Computed values

CuAuAl2Te4 [I-4] by r²SCAN+rVV10 -> average phonon frequency of the Cu atoms 122 cm⁻¹, average phonon frequency of the Au atoms 56 cm⁻¹, average phonon frequency of the Al atoms 279 cm⁻¹, average phonon frequency of the Te atoms 117 cm⁻¹